We ran r²SCAN+rVV10 on LiHgPaCl6 (P-31c) and found that its volume per atom is 34 Å^3/atom.